[MACE-MPA-0+D3(BJ) (machine-learned potential)] tellurium (Te) (P2₁) (remark: doubtful): energy relative to the P41 structure = 77.85 meV/atom